compound, functional, remark, reaction enthalpy at 298 K [kJ/mol]
the gas-phase ligand exchange V(N(CH3)2)4 + SiH2Cl2 → V(N(CH3)2)3Cl + SiH2ClN(CH3)2, r²SCAN-D4//ωB97X-D3(BJ), not checked against measurements, -58.5